ferroelectric lithium metaniobate in R3c, No. 161, (11-20) surface, 10.4-Å-thick slab; HSE06@PBE; valence band maximum below the vacuum level: 7.9 eV
monoclinic HfZrP2Cl2 in Pm, No. 6, 2D form, number of layers: 2; r2SCAN+rVV10 (remark: doubtful); valence band maximum below the vacuum level: 6.9 eV
magnesium telluride, (110) thin film, thickness ≈ 12 Å, S substituted for the outermost Te; PW91; valence band maximum below the vacuum level: 4.3 eV
2H-SiC in P63mc, (10-10) surface, 10.7 Å film, hydrogen-capped; DFT-PBEsol; valence band maximum below the vacuum level: 4.9 eV
Na3As-type trisodium antimonide, (0001) surface, 4.8-Å-thick slab; DFT-PBE; valence band maximum below the vacuum level: 2.8 eV; vs measured: Na3Sb (P63/mmc): ionisation energy = 3.1 eV (film, photoelectric threshold energy, photoemission threshold)
rhombohedral ordered CdS0.5Te0.5 in R3m, No. 160, (11-20) surface, 6.7-Å-thick slab; DFT (LDA); valence band maximum below the vacuum level: 5.6 eV
tetragonal YTeF in P4/nmm, No. 129, (100) surface, 8.1-Å-thick slab; DFT (LDA); valence band maximum below the vacuum level: 5.2 eV
SC16 aluminium arsenide, (001) surface, 13.9-Å-thick slab; DFT-r2SCAN; valence band maximum below the vacuum level: 5.6 eV; vs measured: AlAs (F-43m): ionisation energy = 6 eV
rhombohedral ZnTiSb2 in R3m, No. 160, 2D form, 1-layer-thick film; optB88-vdW (remark: doubtful); valence band maximum below the vacuum level: 4.7 eV
wurtzite cadmium monoxide, (11-20) surface, 5.5-Å-thick slab; DFT (LDA); valence band maximum below the vacuum level: 6.2 eV
rock-salt sodium bromide in Fm-3m, No. 225, (110) surface, 12.5-Å-thick slab; DFT-PBEsol; valence band maximum below the vacuum level: 6.0 eV
trigonal H2NiO2 in P-3m1, No. 164, 2D form, 1-layer-thick film; LDA+U; valence band maximum below the vacuum level: 3.4 eV
Tl2O in R-3m, sheet, 4 layers; PBE+D3(BJ); valence band maximum below the vacuum level: 4.6 eV
wurtzite gallium monoarsenide, (11-20) surface, 12.0-Å-thick slab; DFT-PBEsol; valence band maximum below the vacuum level: 5.0 eV; vs measured: GaAs (F-43m): ionisation energy = 5.5 eV (photoemission threshold)
trigonal SrAl2Si2 in P-3m1, No. 164, (10-11) surface, 6.5-Å-thick slab; DFT-PBEsol; valence band maximum below the vacuum level: 4.2 eV
rucklidgeite (PbBi2Te4), 2D form, 1-layer-thick film; vdW-DF-cx; valence band maximum below the vacuum level: 5.5 eV
monoclinic La3LuO6 in Cm, No. 8, (010) surface, 5.8-Å-thick slab; DFT-r2SCAN (remark: doubtful: the cell's symmetry or starting geometry may have kept it from a lower structure); valence band maximum below the vacuum level: 4.0 eV
AlN in F-43m, (110) surface, 18.6 Å film; DFT-PBE; valence band maximum below the vacuum level: 5.7 eV; vs measured: AlN (P63mc): ionisation energy = 9.5 eV (air-exposed epitaxial film, unchanged after sputter and anneal, synchrotron ARUPS)
trigonal Ga2AlN3 in P3m1, No. 156, (11-20) surface, 4.8-Å-thick slab; DFT-PBE; valence band maximum below the vacuum level: 5.4 eV
monoclinic ordered W0.5Mo0.5Se2 in C2/m, No. 12, 2D form, 1-layer-thick film; DFT (LDA); valence band maximum below the vacuum level: 5.6 eV
hexagonal-diamond germanium in P63/mmc, No. 194, (10-10) surface, 3.5-Å-thick slab passivated with hydrogen; DFT-PBEsol; valence band maximum below the vacuum level: 4.8 eV
tetragonal Ga3AsSb2 in I-4m2, No. 119, (100) surface, 8.5-Å-thick slab; PBEsol+D3(BJ); valence band maximum below the vacuum level: 4.5 eV
orthorhombic ordered Si0.5Ge0.5 in Iba2, No. 45, (100) surface, 6.8-Å-thick slab passivated with hydrogen; revPBE; valence band maximum below the vacuum level: 4.2 eV
HfZrO4 in Pmmn, (100) surface, 3.6 Å film; DFT-PBEsol; valence band maximum below the vacuum level: 6.1 eV